[DFT-r2SCAN] NpGa2 (Fd-3m) (remark: doubtful): shear modulus (Hill average) = 46.80 GPa, Young's modulus (Hill average) = 117.6 GPa, elastic constant C11 = 156.8 GPa, elastic constant C12 = 42.45 GPa, elastic constant C44 = 40.94 GPa, Poisson's ratio (Hill average) = 0.257
[PET-OMAD-S (machine-learned potential)] Ag2ZnGeSe3Te (No. 38): shear modulus (Hill average) = 13.08 GPa, Young's modulus (Hill average) = 36.14 GPa, highest zone-centre vibration of the computed cell = 252.7 cm⁻¹, energy relative to the Cm order = 23.03 meV/atom, Poisson's ratio (Hill average) = 0.381, longitudinal speed of sound in a polycrystal = 3.423 km/s
[PET-MAD-S 1.6 (machine-learned potential)] SnSi5C6 (P-4m2): shear modulus (Hill average) = 154.1 GPa, Young's modulus (Hill average) = 366.0 GPa, elastic constant C11 = 445.0 GPa, elastic constant C12 = 21.30 GPa, elastic constant C13 = 122.8 GPa, elastic constant C33 = 334.7 GPa
[MACE-MPA-0 (machine-learned potential)] Ru3Ni7 (No. 12): shear modulus (Hill average) = 98.94 GPa, Young's modulus (Hill average) = 258.5 GPa, Poisson's ratio (Hill average) = 0.306, longitudinal speed of sound in a polycrystal = 5.973 km/s, transverse speed of sound in a polycrystal = 3.158 km/s, elastic Debye temperature = 459.7 K
[r2SCAN+D3(BJ)] C12H4F4I2O2 (P-1): shear modulus (Hill average) = 4.24 GPa, Young's modulus (Hill average) = 11.18 GPa, Poisson's ratio (Hill average) = 0.318
[MACE-MPA-0 (machine-learned potential)] SrRuFeO6 (No. 163): shear modulus (Hill average) = 29.09 GPa, Young's modulus (Hill average) = 77.09 GPa, highest zone-centre vibration of the computed cell = 640.7 cm⁻¹, energy relative to the P312 order = -4.024 meV/atom, Poisson's ratio (Hill average) = 0.325, longitudinal speed of sound in a polycrystal = 5.039 km/s
[SevenNet-0 (machine-learned potential)] LiHF2 (R-3m): shear modulus (Hill average) = 17.42 GPa, Young's modulus (Hill average) = 45.59 GPa, elastic constant C11 = 53.46 GPa, elastic constant C12 = 16.38 GPa, elastic constant C13 = 24.59 GPa, elastic constant C33 = 168.5 GPa
[PET-OMat-S (machine-learned potential)] Pb3HgTe4 (No. 2), P-1 ordering: shear modulus (Hill average) = 13.55 GPa, Young's modulus (Hill average) = 34.18 GPa, highest zone-centre vibration of the computed cell = 158.3 cm⁻¹, Poisson's ratio (Hill average) = 0.261, longitudinal speed of sound in a polycrystal = 2.314 km/s, transverse speed of sound in a polycrystal = 1.315 km/s
[rVV10] C14F8S2 (No. 14): shear modulus (Hill average) = 3.68 GPa, Young's modulus (Hill average) = 10.14 GPa, Poisson's ratio (Hill average) = 0.378
[PET-OMat-S (machine-learned potential)] Au2GeSe3 (No. 44): shear modulus (Hill average) = 13.92 GPa, Young's modulus (Hill average) = 38.46 GPa, Poisson's ratio (Hill average) = 0.381, longitudinal speed of sound in a polycrystal = 3.123 km/s, transverse speed of sound in a polycrystal = 1.368 km/s, elastic Debye temperature = 154.9 K
[SevenNet-0 (machine-learned potential)] CuPtF6 (No. 2) (remark: doubtful): shear modulus (Hill average) = 11.21 GPa, Young's modulus (Hill average) = 30.17 GPa, Poisson's ratio (Hill average) = 0.346, longitudinal speed of sound in a polycrystal = 2.829 km/s, transverse speed of sound in a polycrystal = 1.374 km/s, elastic Debye temperature = 195.4 K
[PET-MAD-S 1.6 (machine-learned potential)] BaLaS2Cl (No. 129): shear modulus (Hill average) = 21.14 GPa, Young's modulus (Hill average) = 53.95 GPa, elastic constant C11 = 71.47 GPa, elastic constant C12 = 34.92 GPa, elastic constant C13 = 22.37 GPa, elastic constant C33 = 62.12 GPa
[EAM (force field)] Pd6Cu (No. 148): shear modulus (Hill average) = 50.22 GPa, Young's modulus (Hill average) = 138.4 GPa, elastic constant C11 = 271.6 GPa, elastic constant C12 = 154.2 GPa, elastic constant C13 = 138.4 GPa, elastic constant C33 = 287.2 GPa
[PET-OMat-S (machine-learned potential)] TaPt6Pb (No. 38): shear modulus (Hill average) = 47.91 GPa, Young's modulus (Hill average) = 132.2 GPa, highest zone-centre vibration of the computed cell = 169.7 cm⁻¹, energy relative to the P4/mmm order = 18.90 meV/atom, Poisson's ratio (Hill average) = 0.380, longitudinal speed of sound in a polycrystal = 3.588 km/s
[PET-OMat-S (machine-learned potential)] LaCoSiP (No. 129): shear modulus (Hill average) = 52.09 GPa, Young's modulus (Hill average) = 131.7 GPa, elastic constant C11 = 168.8 GPa, elastic constant C12 = 72.56 GPa, elastic constant C13 = 50.88 GPa, elastic constant C33 = 154.5 GPa
[PET-OMAD-S (machine-learned potential)] Ru3Pt2Ag (No. 8): shear modulus (Hill average) = 108.1 GPa, Young's modulus (Hill average) = 283.5 GPa, Poisson's ratio (Hill average) = 0.311, longitudinal speed of sound in a polycrystal = 5.055 km/s, transverse speed of sound in a polycrystal = 2.648 km/s, elastic Debye temperature = 362.6 K